According to DFT (r2SCAN), BaCa2Y6O12 (P-6) has a shear modulus of 66 GPa and a Young's modulus of 168 GPa.
At the DFT (r2SCAN) level, BaLaSn (I4/mmm) shows a shear modulus of 19 GPa and a Young's modulus of 47 GPa.
At the r2SCAN+rVV10, with independent particles level, Bi₄SeS₂ (R-3m) shows a film's extinction coefficient k at 193 nm of 1.45 and a film's refractive index n at 193 nm of 0.79.
At the derived from Eliashberg theory (on r2SCAN's linear response, with PBEsol's spin-orbit correction) level, BaMg₅Sn₂ (P4/mmm) (spin-orbit: if heavy) shows a depairing current density without defects of 0.00 MA/cm².